Q: What does RPBE//rev-vdW-DF2 give for V3P [P4_2/n, #86] (remark: not checked against measurements)?
A: The ΔG_f(200 °C) in the harmonic approximation, relative to solid V and black P is -0.629 eV atom⁻¹, the ΔG_f(300 °C) in the harmonic approximation, relative to solid V and black P is -0.621 eV atom⁻¹ and the ΔG_f(400 °C) in the harmonic approximation, relative to solid V and black P is -0.613 eV atom⁻¹.

Q: What does r2SCAN meta-GGA give for Cl substituting for Si at the coincidence interface of B20 CoSi(001) with O-terminated α-quartz SiO2(0001) (most stable site, one solute atom per 1.54 nm², matched at 8:7 surface cells, rotated by 0°, SiO2 strained by 2.9% and 1.8%) (remark: an idealized interface, with no sites tried inside the SiO2; the partner has distorted; the host has moments that may be an artifact; the interface was relaxed in a higher electronic state)?
A: The shortest Cl-Co distance from the solute is 2.20 Å, the shortest Cl-O distance from the solute is 2.80 Å, the Bader charge of the chlorine solute is -0.57 e, the Hirshfeld-partitioned magnetic moment of solute Cl is 0.03 μB and the atomic volume of the Cl solute (Voronoi) is 20.5 Å3.

Task: estimate the r2SCAN meta-GGA result for vanadium at a substitutional copper site at the extrinsic stacking fault on the (111) plane in Cu [Fm-3m, #225].
Answer: vanadium Bader net charge at the nearest site to the fault plane 1.02 e, d_NN(V), site closest to fault plane 2.556 Å, Q_Bader(V), far from the fault 1.02 e, nearest-neighbor distance of V far from the fault 2.556 Å and relaxation volume far from the fault 3.9 Å3

Q: What does GGA-PBEsol give for a single Mo adatom on W(110) under 3% of biaxial compression (remark: not checked against measurements)?
A: The adatom migration barrier for hopping in the most favourable direction is 0.786 eV.

Task: estimate the transition-state theory on HSE06-D3(BJ)//r2SCAN+rVV10 result for HfCl4 adsorbed on a full inhibitor layer of butylphosphonic acid (bound by BuPO3H2 + OH* → PC4H10O3* + H2O; 5.4 per nm²) on amorphous Al2O3 surface with an OH density of 7.2 nm⁻² (1.11 nm² surface unit cell) (remark: not checked against measurements; one patch of a glass that a learned potential made; the reference layer relaxed to a lower form; the slab has a lower form; with estimated vibrations).
Answer: log10 of the rate coefficient for molecular desorption in s⁻¹ at 150 °C 12.0 and log10 of the rate coefficient for molecular desorption in s⁻¹ at 250 °C 12.9

Q: What does r2SCAN-D4//ωB97X-D3(BJ) give for the product complex (PC) for the abstraction Nb(CH3)3Cl2(g) + SiH3(g) → Nb(CH3)3Cl(g) + SiH3Cl(g) (S = 1/2) (remark: not checked against measurements)?
A: The ΔH(298 K) relative to separated reactants is -35.0 kJ mol⁻¹.

Task: estimate the PBEsol ΔSCF on r2SCAN+rVV10 geometries result for a C atom (bonded to H, 2 C and Pt; one of 3 alike) of intact adsorbed Pt(MeCp)Me3 on Ir(111), with a quarter layer of O in fcc hollows (2×2) (coverage 0.98 per nm²) (remark: not checked against measurements).
Answer: core-level C 1s binding-energy shift (relative to C bonded to H, 2 C and Pt in gaseous Pt(MeCp)Me3, 1.42, 1.43 and 2.33 Å from its heavy neighbours, after adding the adsorbate-free surface's work function) 0.13 eV

Task: estimate the ωB97X-D3(BJ) result for gaseous CrO2HEt⁻ (doublet, rearranged, anion of: ethylhydridodioxochromium).
Answer: minimum Cr-O distance 1.592 Å, minimum Cr-H distance 1.607 Å and minimum Cr-C distance 2.021 Å

Task: estimate the r2SCAN+rVV10//rev-vdW-DF2 result for the reaction Mo((CH3)3CN)2Cl2(g) + 3 H2(g) → Mo(s) + 2 CH3CN(g) + 4 CH4(g) + 2 HCl(g) (remark: this method missed its lab check, putting depositions too far uphill).
Answer: electronic energy of reaction 1.45 eV, reaction free energy at 200 °C with each gas at 1 bar -1.68 eV, reaction free energy at 300 °C with each gas at 1 bar -2.31 eV and reaction free energy at 400 °C with each gas at 1 bar -2.93 eV

Q: What does r2SCAN meta-GGA give for an O vacancy in amorphous In-Zn oxide (In:Zn = 1:2) (156-atom sample no. 3, Fermi level at the conduction band minimum, against ½O2) (remark: a learned potential made the glass; not checked against measurements)?
A: The formation energy E^f[X^q] of the lowest-energy site, q = +2 is 1.32 eV and the formation energy E^f[X^q] of the lowest-energy site, q = 0 is 2.40 eV.

Task: estimate the harmonic transition-state theory on rev-vdW-DF2 result for the reaction cymene* → cyclo[C(CH(CH2)(CH3))CHCHC(CH3)CHCH]* + H* on Ru(10-15) (cymene: p-cymene) (remark: this method missed its lab check on barriers).
Answer: log10 of the forward rate coefficient in s⁻¹ at 200 °C 9.8, log10 of the forward rate coefficient in s⁻¹ at 300 °C 10.4, log10 of the forward rate coefficient in s⁻¹ at 400 °C 10.8, log10 of the reverse rate constant in s⁻¹ at 300 °C, per site at unit coverages 5.8 and log10 of the probability of reaction per surface impingement from the gas at 300 °C 0.0

Task: estimate the HSE06 ΔSCF result for an O atom (bonded to 1 Zr at 2.08 Å and 2 Hf at 2.12 to 2.16 Å; 4.4 Å into the amorphous Hf0.5Zr0.5O2 from the SiO2/Hf0.5Zr0.5O2 interface nearest the channel's upper face) in a stack of Hf0.5Zr0.5O2/SiO2/Si(001) (remark: atoms' shifts narrowly missed their lab check; one small model of the interface; includes this model's interface dipole).
Answer: O 1s photoelectron peak shift in binding energy, zeroed at the mean line within the amorphous SiO2 film on the channel's upper side -1.73 eV

Task: estimate the RPBE//rev-vdW-DF2 result for the surface reaction BO* → B* + O* on the Si-terminated MnP-type RhSi(011) surface (axes b < a < c) (remark: not checked against measurements).
Answer: ΔE_rxn (species adsorbed separately) 2.33 eV

Q: What does HSE06 on r2SCAN geometries give for a Ga atom (bonded to 4 O; 3.83 Å from the defect) at interstitial H (charge +1; as a hydroxyl; nearest metals In at 2.4 Å, In at 2.5 Å, Ga at 2.6 Å, In at 2.8 Å and In at 3.0 Å) in a-In–Ga–Zn–O with cation ratio In:Ga:Zn = 2:1:1 (remark: such values missed their lab check; a learned potential made the glass)?
A: The C_Q(⁷¹Ga) is 18.6 MHz.

Task: estimate the B3LYP-D4/C-PCM result for the first intermediate in H3PO4-induced Si–O bond rupture in water for a SiF3–OSi(OH)3 cluster representing SiO2 (3 further explicit waters, etchant at 1 mol/L, associative path; at this point: adduct).
Answer: Si-O bond distance (bond to the leaving group) 1.640 Å

Task: estimate the PBEsol on rescaled r2SCAN geometries result for a freestanding 1.29 nm (100) film of NiAl [Pm-3m, #221] (9 atomic planes, Al termination on each side, ordered Cl adsorption on the top surface at 6.1 atoms nm⁻², [011] transport at 300 K) (remark: not checked against measurements).
Answer: ballistic conductance normalised to width 15.1 G₀/nm, ballistic conductance per unit cross-sectional area 0.907 ×10¹⁵ S/m², ballistic G/A as a fraction of the bulk value 0.880, conductivity relative to bulk at the same constant relaxation time 0.760 and ballistic conductance ratio G/G_clean (same crystallographic direction) 0.935

Q: What does rev-vdW-DF2//r2SCAN+rVV10 give for the reaction N-H* + AlMe2(OiPr) → N-AlMe2* + iPrOH (first ligand exchange) on NH2/NH-terminated β-Si3N4(0001) (6.0 and 6.0 nm⁻², respectively) (1.50 nm² surface cell) (remark: r2SCAN+rVV10 missed its lab check on barriers)?
A: The activation energy from the adsorbed state is 1.02 eV, the relative energy of the TS (separated reactants = 0) is -0.62 eV, the reverse barrier from the adsorbed products is 0.27 eV and the overall energy barrier including desorption (largest rise from any state to a subsequent one) is 1.88 eV.

Q: What does GGA-PBEsol give for polar orthorhombic (Pca21) ZrO2 with N on 1.56% of the anion sites and F on 1.56% of the anion sites (0 GPa, relaxed Zr32O62NF supercell, single domain, 1-axis on the long axis, 3-axis on the polarization vector as defined from cubic fluorite) (remark: not checked against measurements)?
A: The piezoelectric tensor component d33 is -2.1 pm/V, the piezoelectric tensor component d31 is -2.3 pm/V, the piezoelectric tensor component d32 is -3.0 pm/V, the piezoelectric tensor component d15 is -3.1 pm/V, the piezoelectric tensor component d24 is 9.2 pm/V and the film piezoelectric modulus d33,f under substrate clamping, along c is -3.80 pm/V.

Task: estimate the rev-vdW-DF2 result for the dissociation of adsorbed SiCl2 into adsorbed SiCl and Cl on Rh(111).
Answer: transition-state Si–Cl bond length for the bond being broken 2.60 Å, imaginary frequency of the transition state (magnitude, rigid slab) 79 cm-1, net QTAIM charge on the adsorbate in the transition state 0.39 e and change in forward activation energy on including zero-point energy -0.02 eV

Q: What does r2SCAN meta-GGA give for a Zn atom (bonded to 4 O; to 5 O without the defect; 3.11 Å from the defect) at interstitial H (charge -1; as H on metal; nearest metals Zn at 1.7 Å, In at 1.8 Å, Zn at 2.6 Å, Zn at 3.1 Å and Ga at 3.2 Å) in a-In–Ga–Zn–O with cation ratio In:Ga:Zn = 5:1:3 (remark: such values missed their lab check; a learned potential made the glass; usually not the lowest form at this charge)?
A: The ⁶⁷Zn quadrupole coupling constant (C_Q) is -18.1 MHz and the quadrupole asymmetry parameter η is 0.27.

Q: What does r2SCAN meta-GGA give for an O atom (bonded to 1 In, 1 Ga and 2 Zn; 3.66 Å from the defect) at an O vacancy holding two H (charge 0; as two H on metals; the missing O was bonded to 1 In, 1 Ga and 2 Zn; nearest metals Ga at 1.9 Å, Zn at 2.1 Å, Zn at 2.1 Å, In at 2.4 Å and Zn at 3.3 Å) in amorphous In-Ga-Zn oxide (In:Ga:Zn = 2:1:3) (remark: such values missed their lab check; a learned potential made the glass; the sign means little, as η is near 1)?
A: The ¹⁷O C_Q is -2.12 MHz and the quadrupole asymmetry parameter η is 0.96.

Q: What does transition-state theory on CCSD(T)//PBE0-D3(BJ) give for the gas-phase reaction Y(OMe)3 + H2O → Y(OH)(OMe)2 + MeOH (remark: not checked against measurements; the saddle lies below the separated products; the reactants first form a complex; the barrier from the reactants' complex may be much higher)?
A: The log10(k′/s⁻¹), with k′ the pseudo-first-order rate constant at 100 Pa co-reactant and 200 °C is 6.6, the log10(k′/s⁻¹), with k′ the pseudo-first-order rate constant at 100 Pa co-reactant and 300 °C is 6.7 and the log10(k′/s⁻¹), with k′ the pseudo-first-order rate constant at 100 Pa co-reactant and 400 °C is 6.8.

Q: What does HSE06 on r2SCAN+rVV10 geometries give for wurtzite-type Al0.67Sc0.33N with lanthanum substituted on 12.5% of the cation sites (σ = 0, Al26Sc16La6N48 SQS (one configuration), lowest path found for P reversal of 48 f.u., no constraint on the path) (remark: not checked against measurements)?
A: The barrier height for polarization switching is 33.2 meV per formula unit.

Task: estimate the HSE06-D3(BJ)//r2SCAN+rVV10 result for the reaction O-Hf(NEtMe)3* + H → O-Hf(NEtMe)2* + HNEtMe (ligand's removal by a hydrogen atom; following O-H* + Hf(NEtMe)4 → O-Hf(NEtMe)3* + HNEtMe; the grafted Hf is bonded to one O and one OH of the surface) on hydroxylated α-cristobalite SiO2(101) with 4.9 single silanols per nm² (surface cell area 1.63 nm²) (remark: not checked against measurements).
Answer: E(separated products) − E(separated reactants) 0.20 eV

Q: What does HISS give for an O vacancy near the interface of amorphous Al2O3 on amorphous InGaZnO4 (2.4 Å into the amorphous InGaZnO4 from interface 1, at a site bonded to 2 Ga + 1 Zn) (remark: one site in one model; the glass itself may hold the carrier; a nearby site is lower; a lower state of another sort isn't counted; not converged with the cell's size; a lower structure may be missing; the same calculation in HSE06 missed its lab check)?
A: The Fermi level above the amorphous InGaZnO4 VBM at which charge states +2 and 0 have equal formation energy is 3.25 eV.

Q: What does transition-state theory on r2SCAN+rVV10 give for the reaction Si-Si + HF → Si-F + H-Si of one molecule with one Si-Si bond in hydrogenated amorphous silicon carbide (SiC:H) with 42% H (modelled as Si40C44H60) (at one 2.49 Å bond picked for a low product, with the attacked Si bonded to 1 H, 2 C and 1 Si, and the leaving Si to 3 C and 1 Si at angles of 98°, 107° and 135° to the bond) (remark: not checked against measurements; the glass is a bond-switching model; no tunnelling or back reaction)?
A: The base-10 logarithm of the ZPE-inclusive rate prefactor in s⁻¹ at 25 °C is 13.5, the base-10 logarithm of the unimolecular rate constant in s⁻¹ for reaction of the pre-reactive complex at 400 °C is -2.0, the reaction rate per bond at 400 °C in equilibrium with a gas reservoir at 1 bar (log10 of the value in s⁻¹) is -6.2, the base-10 logarithm of the ZPE-inclusive rate prefactor in s⁻¹ at 400 °C is 12.6, the base-10 logarithm of the unimolecular rate constant in s⁻¹ for reaction of the pre-reactive complex at 900 °C is 3.9 and the reaction rate per bond at 900 °C in equilibrium with a gas reservoir at 1 bar (log10 of the value in s⁻¹) is -1.1.

Task: estimate the scalar-relativistic r2SCAN result for an isolated pair of neutral C and I atoms (lowest electronic state found, head-on collision, by centre-of-mass energy) (remark: not checked against measurements).
Answer: internuclear separation at closest approach for E = 1 eV 1.559 Å, internuclear separation at closest approach for E = 3 eV 1.494 Å, internuclear separation at closest approach for E = 10 eV 1.355 Å, internuclear separation at closest approach for E = 30 eV 1.165 Å, internuclear separation at closest approach for E = 100 eV 0.899 Å and internuclear separation at closest approach for E = 300 eV 0.656 Å

Task: estimate the HSE06-D3//r2SCAN+rVV10 result for F2/m-HfO2(-111), hydroxylated (terminal OH: 2.3 nm⁻², bridging OH: 2.3 nm⁻², H2O: 2.3 nm⁻²) (coverage 0.76 per nm², reacted: split into 2 × F (on Hf), 1 F-F bond opened) (remark: not checked against measurements; other products may be lower).
Answer: energy change on reactive adsorption of the gas-phase molecule (negative if exothermic) -3.62 eV

Task: estimate the scalar-relativistic MP2 result for an isolated neutral Ar–Kr atom pair (lowest-lying state found, central collision (b = 0), energy in the centre-of-mass frame) (remark: the same calculation in r2SCAN missed its lab check on noble gases' repulsion below 80 eV).
Answer: internuclear separation at closest approach for E = 1000 eV 0.537 Å

Task: estimate the ωB97M-V//ωB97X-D3(BJ) result for gaseous LuBr2⁻ (anion of: lutetium dibromide).
Answer: ground-state multiplicity 1

Q: What does HSE06 on r2SCAN geometries give for an ordered alloy with Y on 1 of 2 Al sites in AlN [P63mc] (wurtzite structure, neutral AlYN2 cell of symmetry P3m1, Y fills whole (0001) planes, in tension along [0001], other stresses relaxed) (remark: not checked against measurements; earlier instabilities weren't tested)?
A: The theoretical tensile strength (estimated at the strain of the r2SCAN stress peak) is 26.7 GPa.

Q: What does transition-state theory on PBE0-D3(BJ) give for the gas-phase reaction InCl2(OEt) → InHCl2 + MeCHO (remark: not checked against measurements)?
A: The decadic logarithm of k∞ in s⁻¹ at a temperature of 200 °C is 0.2, the decadic logarithm of k∞ in s⁻¹ at a temperature of 300 °C is 2.5 and the decadic logarithm of k∞ in s⁻¹ at a temperature of 400 °C is 4.1.